crystal & symmetry & method & result & lab value \\
\hline
monoclinic BiNa$_{3}$O$_{4}$ & #13 & DFT-HSE06 & high-frequency dielectric constant 3.41; refractive index 1.85; optical birefringence 0.202; sub-bandgap reflectance 0.089; α$_{el}$ 11.0 Å³ per formula unit & - \\
Na3Fe(CO3)(PO4) & P21/m & DFT-HSE06 & high-frequency dielectric constant 2.48; refractive index 1.57; optical birefringence 0.053; sub-bandgap reflectance 0.050; α$_{el}$ 11.9 Å³ per formula unit & - \\
monoclinic barium aluminum silicate (BaAl$_{2}$Si$_{2}$O$_{8}$) & #14 & DFT-r2SCAN & high-frequency dielectric constant 2.52; ionic part of the relative permittivity 3.91; refractive index 1.59; optical birefringence 0.015; sub-bandgap reflectance 0.051; α$_{el}$ 15.0 Å³ per formula unit & refractive index 1.5824 (paracelsian, at 589 nm); BaAl2Si2O8 (celsian, C2/c): size of the birefringence 0.01 (at 589 nm) \\
rhombohedral strontium nitride hydride (Sr$_{2}$NH) & #166 & DFT-HSE06 & high-frequency dielectric constant 4.71; refractive index 2.17; optical birefringence 0.052; sub-bandgap reflectance 0.136; α$_{el}$ 10.5 Å³ per formula unit & - \\